[r²SCAN+rVV10] CdIn2SnP4(1 0 2) slab [I-4, #82]: surface energy = 0.8 J/m²
[r²SCAN] BeAu2SiTe4 [I-4], (101) surface: surface energy = 0.2 J/m²
[r²SCAN] Rh8ZnGeSi2(0 1 2) slab [Pm, #6]: surface energy = 2.1 J/m²
[r²SCAN] MoReSi2(1 1 0) slab [P4mm, #99]: surface energy = 2.3 J/m²
[r²SCAN] YMg3Rh(0 0 1) slab [P2_1/m, #11]: surface energy = 0.8 J/m²
[r²SCAN] Cs5Ta2Nb3O10F10(1 0 0) slab [Pc, #7]: surface energy = 0.5 J/m²
[r²SCAN+rVV10] Ga2Ti2TaNbO12 [Cmm2], (221) surface: surface energy = 1.4 J/m²
[r²SCAN] ScGe3Te6 [P312], (0001) surface: surface energy = 0.0 J/m²
[r²SCAN] Cd4GeTeS5 [Cc], (010) surface: surface energy = 0.4 J/m²
[r²SCAN] Pb2FeRuO6(02-21) slab [R3, #146] (remark: perhaps lowered by a distortion): surface energy = 0.9 J/m²
[r²SCAN] A15 Mo3Ir(1 0 0) slab: surface energy = 3.0 J/m²
[r²SCAN] LaCuZnP2(11-20) slab [P3m1, #156]: surface energy = 0.9 J/m²
[r²SCAN] HfZrRuPtSb2(1 0 0) slab [Pmm2, #25] (remark: may be polar): surface energy = 1.7 J/m²
[r²SCAN] Os4Al4Ge3(1 0 4) slab [P-4c2, #116] (remark: may be polar): surface energy = 1.9 J/m²
[r²SCAN] InCl(1 0 1) slab [Cmcm, #63]: surface energy = 0.1 J/m²
[r²SCAN] MgCrCo2P2(1 1 -2) slab [P2_1/m, #11]: surface energy = 1.4 J/m²